Compound & Symmetry & Theory & Zr 4d contribution to N(E$_{F}$) in states per eV per Zr atom & Mo 4d contribution to N(E$_{F}$) in states per eV per Mo atom & Ni 3d contribution to N(E$_{F}$) in states per eV per Ni atom \\
\hline
hexagonal intermetallic Zr$_{9}$Mo$_{4}$Ni & P6$_{3}$/mmc, no. 194 & DFT (r2SCAN) & 0.78 & 0.79 & 0.31 \\